## CuHfAs2 [R-3m]
HSE results
energy of formation: -0.36 eV per atom

## Cd2ZnTe3 [P3m1], +1% biaxial strain in the (0001) plane, other dimensions held
r²SCAN results
energy relative to the unstrained cell: 1.955 meV/atom
mean in-plane stress, positive in tension: 0.930 GPa